formula; space group; case; theory; remark; result
zincblende gallium phosphide; F-43m; Si_Ga–Cd_Ga, charge 0; r2SCAN meta-GGA; "such values missed their lab check, which had only other elements; one k-point can split like atoms by about 0.3 eV"; "defect-induced change in the 2p binding energy of one phosphorus atom 4.2 Å from the center of the defect (initial-state model, relative to the perfect crystal) -0.48 eV; initial-state Ga 2p BE shift vs. the perfect crystal (avg. of 4 atoms, 5.1 Å from defect center) 0.18 eV; defect-induced change in the 2p binding energy of one gallium atom 5.8 Å from the center of the defect (initial-state model, relative to the perfect crystal) 0.12 eV"
cubic indium phosphide; F-43m; P_In–N_P, charge 0; r2SCAN meta-GGA; "such values missed their lab check, which had only other elements; one k-point can split like atoms by about 0.3 eV"; "defect-induced change in the 2p binding energy of one phosphorus atom 1.5 Å from the center of the defect (initial-state model, relative to the perfect crystal) 1.52 eV; initial-state In 3d BE shift vs. the perfect crystal (avg. of 3 atoms, 2.9 Å from defect center) -0.35 eV; initial-state P 2p BE shift vs. the perfect crystal (avg. of 3 atoms, 3.2 Å from defect center) 0.66 eV; initial-state In 3d BE shift vs. the perfect crystal (avg. of 5 atoms, 4.3 Å from defect center) 0.21 eV; initial-state P 2p BE shift vs. the perfect crystal (avg. of 3 atoms, 5.1 Å from defect center) -0.21 eV"